## 2L GaSe (parallel, AbbA BccB → AbbA CaaC midpoint), stacking written from the bottom layer up, anion sites capitalized, field-effect doping with two symmetric gates, 300 K electronic temperature, no relaxation upon doping
rev-vdW-DF2 results
remark: not checked against measurements
electronic free energy relative to AbbA BccB stacking with 3×10¹³ electrons per cm²: 14.17 meV per unit cell